{"formula": "Tl2TaCl2Br4", "sg": "C2/m", "xc": "PBEsol", "remark": "doubtful: a missing or small moment may come from starting with too little spin, or none", "N(E) within ~0.2 eV of EF [states/eV per atom]": 0.864}